formula	symmetry	case	theory	V/N [Å3/atom]
ZrTi5ON5	Cm	no spin	DFT (r2SCAN)	10
hafnium beryllium antimonide Hf6BeSb2	P-62m	-	DFT-PBEsol	20
lanthanum nickel oxide La9Ni5O19	Fmm2	-	r2SCAN+U	14
Ba2Sb3	P21/c	-	r2SCAN+rVV10	37